Calculated properties

Formula	Case	Functional	Remark	Result
bcc W(110)/B/bcc W(110) junction with 12.3 B atoms per nm²	listed from the bottom up, close-packed rows parallel	DFT (PBEsol)	the same calculation in r2SCAN missed its lab check; an idealized interface; the parted faces rebuild	work of separation at the weakest cut 5.87 J/m2
breakdown of CHOH already adsorbed on molybdenum (110) into CH* and OH*	-	r2SCAN+rVV10//rev-vdW-DF2	the same calculation in rev-vdW-DF2 missed its lab check	forward activation barrier from the adsorbed reactant 0.21 eV
C_Se in free-standing monolayer GaSe	-	HSE06 hybrid DFT	a lower bound, as the guest's own compounds aren't counted; not checked against measurements	E_f(q=0) under Ga-rich conditions with graphite as the C reference 3.02 eV; E_f(q=0) under Se-rich conditions with graphite as the C reference 4.44 eV
pseudomorphic Re on Pt(100)	2 monolayers	r2SCAN+rVV10	-	electronic work function (EWF) 4.74 eV; minimum interatomic distance between the first monolayer and substrate Pt 2.77 Å; net atomic charge from Bader analysis, per first-layer atom 0.41 e; magnitude of the Hirshfeld spin moment per top-layer atom 0.00 μ_B; d-band center of the top layer relative to the Fermi level -0.65 eV